crystal & space group & system & method & remark & result \\
\hline
F2 O1 Th1 & No. 59 & - & MS0 & - & mean atomic volume 12.6 Å^3/atom \\
Mg2La2Li2Si3Ge & C2 & - & DFT (r2SCAN) & - & lowest optical-branch frequency at the BZ center (negative for an imaginary mode) 82.25 cm^-1 \\
TiTaPdAl3 & Amm2 & - & DFT (r2SCAN) & - & mean atomic volume 15.6 Å^3/atom \\
ordered W0.5Mo0.5Pd2 & No. 123 & - & hybrid DFT (HSE06) & doubtful: it includes the strain energy of another functional's geometry & formation energy from the elements -0.08 eV/atom \\
NaKZnS2 & P3m1 & - & BEEF-vdW & - & calculated energy band gap 0.35 eV \\
Sn1 Zr2 & No. 139 & - & DFT (r2SCAN) & - & stiffness matrix element C13 74.28 GPa; stiffness matrix element C33 167.8 GPa; stiffness matrix element C44 78.67 GPa; Poisson's ratio (Hill) 0.290 \\
Al2 La1 Pt3 & No. 191 & strained +4.5% in shear between [0001] and [11-20] & hybrid DFT (HSE06) & - & calculated energy band gap 0.00 eV \\
cubic ZrN & - & +3% biaxial strain parallel to (111), zero out-of-plane strain & DFT (r2SCAN) & - & average nearest-neighbor distance ⟨dNN⟩ 2.339 Å; shortest N–neighbor distance in the first coordination shell 2.339 Å; longest N–X distance (X = first-shell neighbor) 2.339 Å \\